Calculated properties

When ordered K0.5Na0.5SbO2 in C2, monoclinic is calculated with TASK, the electron effective mass m* is 0.67 mₑ.